Simulation summary

We ran r²SCAN with HSE06's shift on amorphous H35Si35C30 at 2.378 g/cm³ (remark: a learned potential made the glass; this method failed a lab check: refractive index) and found that its n at 633 nm is 2.455.

We ran r²SCAN with HSE06's shift on a-C-B (5 at.% B, balance C, density 3.262 g/cm³) (remark: a learned potential made the glass; this method failed a lab check: refractive index) and found that its n at 633 nm is 2.822.

When a-SiC1.462N1.385 (density 2.742 g/cm³) is calculated with r²SCAN with HSE06's shift (remark: a learned potential made the glass; this method failed a lab check: refractive index), the n at 633 nm is 2.606.

We ran r²SCAN with HSE06's shift on a-IGZO (Ga:Zn:In = 57:34:9) (remark: a learned potential made the glass) and found that its n at 633 nm is 1.955.